| formula | case | functional | remark | result |
|---|---|---|---|---|
| a-In–Ga–Zn–O with cation ratio In:Ga:Zn = 1:2:1 | O atom (bonded to 1 In, 1 Ga and 1 Zn; 3.24 Å from the defect) at an O vacancy (charge +2; the missing O was bonded to 1 In and 2 Ga; nearest metals In at 2.4 Å, Ga at 2.4 Å, Zn at 2.7 Å, Zn at 2.8 Å and Zn at 3.0 Å) | HSE06 on r2SCAN geometries | such values missed their lab check; a learned potential made the glass | ¹⁷O C_Q -4.00 MHz |
| Pca21-Hf$_{0.5}$Zr$_{0.5}$O$_2$ 90° domain wall (head-to-tail, (011) plane) | a twin that exchanges b and c, by the operation (a,c,-b), cations ordered in planes that alternate along a | LDA on r2SCAN+rVV10 geometries | not checked against measurements | wall energy 588.5 mJ/m²; barrier for the whole wall to move one step, with oxygen staying in its cation tetrahedron 95.9 mJ/m² |
| isolated Co adatom on Mo(110) under 3% biaxial compressive strain | - | r2SCAN+rVV10 | not checked against measurements; functionals disagree on its spin | adatom migration barrier for hopping in the most favorable direction 0.364 eV |
| Cu5 cluster adsorbed on Si(111) with 1 ML H (H to top Si atom ratio of 1:1) | lowest form found, unreacted with the surface | PBEsol | the same calculation in r2SCAN+rVV10 missed its lab check; an atom lies within the surface; includes the cost of raising sunken adatoms to the surface; includes a change of depth between the clusters; a larger cell may hold a lower, longer shape; rests on an intact structure that is metastable against reacting with the surface | detachment energy of one atom to an isolated adatom 0.24 eV |
| aqueous complexation reaction [Pd(C$_3$H$_4$N$_2$)(H$_2$O)$_3$]2+ + C$_3$H$_4$N$_2$ = [Pd(C$_3$H$_4$N$_2$)$_2$(H$_2$O)$_2$]2+ + H$_2$O | ligand, in any protonation state: pyrazole | ωB97M-V/SMD//B3LYP-D4 with 12 explicit outer waters plus a DLPNO-CCSD(T) correction found without them | the same calculation in ωB97M-V/SMD missed its lab check; the method's mean absolute error on like measurements is 2.3 log units | log stability constant (log₁₀ K) at 25 °C 10.1 |
| aqueous [Ti(NO3)(H2O)5]²⁺ | pentagonal bipyramidal, doublet, ligand bound by 2 O; ligand, in any protonation state: nitrate | B3LYP-D4/C-PCM with no outer waters | - | maximum harmonic frequency ω$_{max}$ 3813 cm-1 |
| vitreous Al$_2$SiO$_5$ | reaction Al-O + H2 → Al-H + H-O of one molecule with one Al-O bond, at one 1.92 Å bond picked for a low transition state, with the attacked Al bonded to 5 O, and the leaving O to 3 Al at angles of 124° and 127° to the bond | transition-state theory on r2SCAN+rVV10 | not checked against measurements; a learned potential made the glass; the search is unsure in glasses with a metal; no tunnelling or back reaction | base-10 logarithm of the unimolecular rate constant in s⁻¹ for reaction of the pre-reactive complex at 400 °C 5.2; base-10 logarithm of the per-bond reaction rate in s⁻¹ under equilibrium with the gas phase (p = 1 bar, T = 400 °C) 0.9; base-10 logarithm of the unimolecular rate constant in s⁻¹ for reaction of the pre-reactive complex at 900 °C 7.8; base-10 logarithm of the per-bond reaction rate in s⁻¹ under equilibrium with the gas phase (p = 1 bar, T = 900 °C) 3.2 |
| wurtzite AlN (10$\bar{1}$0) slab model (space group P63mc, 6 cation layers, no substrate) | 3×2 cell, bare, doped with 1 Y for Al per 92 Å² cell, dopants in the second cation layer | r2SCAN on r2SCAN+rVV10 geometries | the same calculation in r2SCAN+rVV10 missed its lab check | E$_{seg}$ (vs. film center, negative = favorable) -0.385 eV per Y |